Simulation summary

| compound | functional | closest C(ads)–Ru(surf) contact [Å] | closest O(ads)–Ru(surf) contact [Å] | length of the longest C-C bond within the adsorbed species [Å] | carbon–oxygen bond length in the adsorbate [Å] |
|---|---|---|---|---|---|
| cyclo[C(CC)CHCH(O)CHCH] adsorbed on Ru(10-11) | rev-vdW-DF2 | 2.06 | 2.07 | 1.53 | 1.45 |